First-principles data

Within r²SCAN-D4//ωB97X-D3(BJ), the gas-phase ion-pair formation e⁻ + Mo(NtBu)(NMe2) → Mo(NtBu)⁺ + NMe2⁻ + e⁻ (remark: not checked against measurements) is found to have a 0 K thermochemical threshold energy of 8.93 eV.
Within scalar-relativistic Hartree-Fock, an isolated neutral Be–Sr atom pair (classical trajectories on the repulsive branch of the lowest potential curve found, at the stated c.m. energy) (remark: not checked against measurements) is found to have a cross section for momentum transfer at an energy of 100 eV of 2.47 Å², a cross section for momentum transfer at an energy of 300 eV of 1.23 Å², a cross section for momentum transfer at an energy of 1000 eV of 0.519 Å² and a cross section for momentum transfer at an energy of 3000 eV of 0.199 Å².
a 5-layer stack of MoSe2 in AbA BcB AbA BcB AbA stacking (sites lettered from the bottom, anions in capitals) was studied in rev-vdW-DF2 (remark: not checked against measurements), where its in-plane lattice constant held at the single-layer value equals 3.294 Å, its binding energy per pair of adjacent layers equals 22.60 meV/Å^2, its dipole potential step (upper vacuum relative to lower vacuum) equals 0.0 mV and its OOP 2D polarization (positive when pointing up) equals 0.000 pC/m.
monoclinic P21/c ZrO2 with 12.5% cation-site Sc doping and 3.12% of O sites vacant for charge compensation (zero external stress, random alloy modelled by one Zr28Sc4O62 SQS) was studied in HSE06 on r²SCAN+rVV10 geometries (remark: not checked against measurements), where its calculated band gap (counting any defect levels) equals 4.93 eV.
N_O in amorphous In-Ga oxide (In:Ga = 3:1) (site average) was studied in DFT-r2SCAN (remark: a learned potential made the glass; not checked against measurements, and a related check on crystals missed; a single hole may be bound too weakly), where its effective correlation energy U equals -0.08 eV.
a vacancy of O at the 180° domain wall on (100) in polar orthorhombic (Pca21) HfO2 (with the tetragonal pattern reversed and the polar layers in register, charge 0, defect at (0.25, 0.75, 0.25) of the non-polar parent's cell, 3-fold O site, one defect per 51 Å² of wall) was studied in PBEsol on r²SCAN+rVV10 geometries (remark: not checked against measurements), where its magnitude of the energy change of the defect from one domain to the other equals 0.000 eV.
Within r²SCAN+rVV10, the 180° wall between polar domains on the (11-20) plane of wurtzite AlN (armchair 180° wall, a-lattice strained biaxially by +5%, ⊥ Ps) is found to have an average aluminum bond length within a domain of 1.936 Å, an avg. Al bond length, DW region of 1.934 Å and a mean Al bond length at the transition state for domain-wall motion of 1.947 Å.
Within r²SCAN-D4//ωB97X-D3(BJ), the gas-phase dissociative ionization e⁻ + BCl2(acac) → BCl2 + acac⁺ (rearranged) + 2 e⁻ (acac: acetylacetonato) (remark: not checked against measurements) is found to have a 0 K thermochemical threshold energy of 13.91 eV.
a single Cu adatom on Si(111), with one F on each top Si atom was studied in r²SCAN+rVV10 (remark: this method missed its lab check on metal adatoms; the adatom is metastable, as it's lower once it enters or rearranges the surface; may depend on the cell and k-mesh; an idealized termination), where its adsorption energy referenced to the isolated gas-phase atom (negative if bound) equals -1.195 eV.
Within PBEsol ΔSCF on r²SCAN geometries, a Ta atom (bonded to 5 N at 2.17 to 2.50 Å and 1 O at 2.27 Å; in the electrode's outer plane) in a stack of m-phase HfO2(001) contacted on both sides by TaN(001) (remark: atoms' shifts narrowly missed their lab check; one small model of the interface; the stack has a lower, rebuilt form) is found to have a shift in Ta 4f core-electron binding energy (CEBE) on going from TaF5 gas (vacuum-level zero) to the solid (Fermi-level zero) of -11.35 eV, a Ta 4f core-level shift (CLS) with respect to the mean line inside the electrode of 0.15 eV, an initial-state Ta 4f binding-energy shift with respect to the average line position in the electrode interior of 0.19 eV and a final-state term of ΔEB(Ta 4f) relative to the mean EB in the electrode interior of -0.04 eV.
gaseous Ti(CH3)Cl3 was studied in ωB97X-D3(BJ), where its molecular dipole moment equals 1.74 D.
The reaction HfCl* + F* + HCl(g) → HfCl2* + HF(g) at a top Hf atom (originally bonded to already come out onto the surface, 6.3 Å from its site, and has 6 F) on fluorinated monoclinic HfO2(-111), with 18.3 F per nm² (in a rebuilt form of the surface, 1.31 nm² cell) was studied in RPBE//r²SCAN+rVV10 (remark: not checked against measurements; the surface has many rebuilt forms, and lower ones may exist; the surface is metastable, as it has a lower form), where its ligand uptake energy (negative = exothermic) equals 0.32 eV.
Within transition-state theory on r²SCAN+rVV10, the reaction Si-O + H2S → Si-SH + H-O of one molecule with one Si-O bond in SiO2 glass (for one 1.64 Å Si–O bond selected for low product energy, attacked Si coordinated by 4 O, leaving O by 2 Si, Si–O–Si angle 128°) (remark: not checked against measurements; a learned potential made the glass; may be several orders of magnitude too high; no tunnelling or back reaction) is found to have a log10 of the reaction rate constant k in s⁻¹ at 25 °C, starting from the molecular precursor state beside the bond of -11.4 and a log10 of the reaction rate per bond in s⁻¹ at 25 °C, in equilibrium with the gas at 1 bar of -13.1.
Within ωB97M-V/SMD//B3LYP-D4, the oxidation of the Ge–Si bond in the SiGe cluster model Ge(GeH3)(SiH3)(OH)-SiH3 by H2O2 in aqueous solution (3 additional explicit water molecules, 1 M etchant, stepwise oxidation) (remark: this method missed its lab check; ωB97M-V's barriers for Ge and SiGe are far above those from measured etch rates) is found to have a free energy of activation ΔG_act (25 °C, max. rise from reactants or any prior minimum) of 85.0 kJ mol⁻¹, a log10 of the Eyring rate constant per bond (s⁻¹) at 25 °C and 1 M etchant of -2.1 and a log k2 (Eyring, per bond, k2 in M⁻¹ s⁻¹, 25 °C, infinite dilution) of -2.1.
Within DFT-r2SCAN, a substrate-free layer, 1.19 nm thick, parallel to the (111) plane of cubic Ag (space group Fm-3m, No. 225) (number of atomic layers N = 5) (remark: this method missed its lab check on elements' work functions) is found to have a work function of 4.42 eV.
The reaction SiH3CH3(g) → SiH2CH3* + H* (dissociative adsorption) at the two atoms of one dimer (bare Si and bare Si) on clean Si(001)-2×1, with one P atom just under the site (2.36 nm² cell) was studied in RPBE//r²SCAN+rVV10 (remark: r2SCAN+rVV10 missed its lab check on barriers), where its activation energy with respect to the adsorbed reactant equals 0.32 eV, its ETS − E(separated reactants) equals 0.35 eV, its energy barrier of the reverse step equals 2.03 eV and its overall barrier height, largest energy difference between any state and a later, higher one equals 0.35 eV.
the transition state of the gas-phase ligand exchange MoCl4 + SiH3N(CH3)2 → Mo(N(CH3)2)Cl3 + SiH3Cl (on the triplet potential energy surface) was studied in ωB97X-D3(BJ), where its forming Si–Cl bond length equals 2.26 Å and its Mayer bond order between the bond-forming Si and Cl atoms equals 0.70.
A Hf atom (bonded to 3 N and 5 C, and to O of the surface) of intact adsorbed HfCp(NMe2)3 on a-InGaZnO4 with OH coverage of 6.9 nm⁻² (0.86 nm⁻² coverage) was studied in HSE06 ΔSCF on r²SCAN+rVV10 geometries (remark: its lab check passed, but had no case like this; one small patch, and a learned potential made the glass; the surface is metastable, as it has a lower form; its calibration, in a metal, may not carry over; less sure for a transition metal in a compound), where its BE(Hf 4f7/2) relative to E_vac of the surface prior to adsorption (single-line experimental calibration) equals 20.84 eV.
Within r²SCAN on PBEsol geometries, interstitial Ir at the 60° dislocation with Burgers vector b = 1/2⟨110⟩ in cubic Ir (space group Fm-3m, No. 225) (b = 1/2⟨110⟩, line direction ⟨110⟩, slip plane (111), defect spacing of 8.1 Å along the line) (remark: this method missed its lab check in other metals; may not be converged with the cell's size) is found to have a binding energy to the dislocation (positive = attractive) of 7.75 eV.
the gas-phase reaction Ti(CH2Ph)(NMe2)3 → Ti(NMe2)3 + CH2Ph was studied in ωB97M-V//PBE0-D3(BJ) (remark: unsure, as CCSD(T) disagrees), where its BDE_298 equals 231.2 kJ mol⁻¹, its Gibbs free energy change of the reaction at 298 K and 1 bar equals 173 kJ mol⁻¹, its Gibbs free energy change of the reaction at 500 K and 1 bar equals 132 kJ mol⁻¹ and its Gibbs free energy change of the reaction at 700 K and 1 bar equals 91 kJ mol⁻¹.
Within r²SCAN+rVV10, polar orthorhombic (Pca21) ZrO2 with Ba on 3.12% of the cation sites and compensating vacancies on 1.56% of the O sites (clamped to the polar phase's (111) plane at +2% biaxial strain, in its own lowest orientation, one quasi-random Zr31BaO63 cell) (remark: not checked against measurements) is found to have a smallest of the three pseudocubic lattice parameters of 5.104 Å, an intermediate-length cell edge in the pseudocubic setting of 5.141 Å and a longest cell edge in the pseudocubic setting of 5.339 Å.
Within r²SCAN-D4//rev-vdW-DF2, solid C8H18Br4Si2 (SMILES CC(C)(C)[Si](Br)(Br)[Si](Br)(Br)C(C)(C)C) (crystal of discrete molecules packed in P-1, 1 f.u. in the primitive cell) (remark: the same calculation in rev-vdW-DF2 missed its lab check on differences between like compounds; melting and decomposition are ignored; a very soft mode may overstate the entropy and pressure) is found to have a decadic logarithm of the saturation pressure p_sat in Pa at 25 °C of 0.8, a decadic logarithm of the saturation pressure p_sat in Pa at 75 °C of 3.0, a decadic logarithm of the saturation pressure p_sat in Pa at 125 °C of 4.6, a decadic logarithm of the saturation pressure p_sat in Pa at 175 °C of 5.8 and a temperature for a sublimation pressure of 1 Torr of 327 K.
Within B3LYP-D4/C-PCM with no outer waters, [VOF5]³⁻(aq) (octahedral, S = 1/2) is found to have a largest harmonic wavenumber of 896 cm⁻¹.
Within transition-state theory on CCSD(T)//PBE0-D3(BJ), the gas-phase reaction ScMe3 + NH3 → ScMe2(NH2) + CH4 (remark: not checked against measurements; the reactants first form a complex; the barrier from the reactants' complex may be much higher; at the collision or kT/h limit) is found to have a log10(k′/s⁻¹), with k′ the pseudo-first-order rate constant at 100 Pa co-reactant and 400 °C of 6.9.
the gas-phase dissociative electron attachment e⁻ + BMeBr → BBr⁻ + CH3 was studied in CCSD(T)//ωB97X-D3(BJ) (remark: not checked against measurements), where its 0 K thermochemical threshold energy equals 2.54 eV.
Within transition-state theory on r²SCAN+rVV10, the reaction Na-O + H2O → Na-OH + H-O of one molecule with one Na-O bond in Na2Si2O5 glass (at a representative 2.23 Å Na–O bond, with the attacked Na coordinated by 5 O, and the leaving O by 1 Si and 3 Na at 97°, 97° and 134° to that bond) (remark: not checked against measurements; a learned potential made the glass; other bonds change too; may be several orders of magnitude too high; the search is unsure in glasses with a metal; includes the molecule's move from another atom, where it may react more easily; the attacked bond doesn't fully break; no tunnelling or back reaction) is found to have a log10 of the reaction rate constant k in s⁻¹ at 25 °C, starting from the molecular precursor state beside the bond of -14.6.
Within PBEsol on r²SCAN+rVV10 geometries, perovskite SrTiO3 with 1 Ge for Ti in 8 formula units (stress-free, space group R-3, pseudocubic axes a ≤ b ≤ c) (remark: not checked against measurements; its symmetry isn't settled) is found to have a mean Born effective charge Z*aa of Ge of 5.33 e, a mean Born charge of germanium in the b direction of 5.33 e, a mean Ge Born charge Z* parallel to the c axis of 5.33 e, a mean Born effective charge Z*aa of O of -3.15 e, a mean Born charge of oxygen in the b direction of -3.15 e and a mean O Born charge Z* parallel to the c axis of -3.15 e.
Within ωB97M-V//ωB97X-D3(BJ), the gas-phase dissociation InMe(NH2)2⁻ → InMe(NH2) + NH2⁻ (remark: not checked against measurements) is found to have a fragmentation energy at 0 K of 2.77 eV.
Within DFT-HSE06, Ca-site Ga in cubic CaF2 (remark: this charge state isn't settled) is found to have a nearest-neighbor Ga-F distance (charge state +1) of 1.85 Å, an off-center displacement of Ga (charge state +1) of 0.01 Å, a nearest-neighbor Ga-F distance (charge state -1) of 2.54 Å, an off-center displacement of Ga (charge state -1) of 0.01 Å, a nearest-neighbor Ga-F distance (charge state -4) of 2.46 Å and an off-center displacement of Ga (charge state -4) of 1.00 Å.
the gas-phase dissociative electron attachment e⁻ + CuMe2 → CuMe + CH3⁻ was studied in ωB97M-V//ωB97X-D3(BJ) (remark: not checked against measurements; the double hybrid and the other functionals disagree), where its 0 K thermochemical threshold energy equals 1.15 eV.
gaseous Cu(nacnac)(PH3)⁺ (doublet, cation of: (N,N'-dimethyl-2,4-pentanediiminato)(phosphine)copper) was studied in ωB97X-D3(BJ), where its ZPE equals 6.021 eV.
Within r²SCAN+rVV10, an unsupported (001) nanosheet comprising 4 cationic layers of t-ZrO2 (P42/nmc) (orientation given for a 3.6 × 3.6 × 5.2 Å bulk cell, top and bottom each with 2 × (O exchanged for 2 F) per 26 Å²) (remark: not checked against measurements; the film left that phase as it relaxed, and what it became depends on the search) is found to have a mean cation q_Bader (cation layer 1 from the surface, two-face average) of 2.79 e and a mean cation q_Bader (cation layer 2 from the surface, two-face average) of 2.69 e.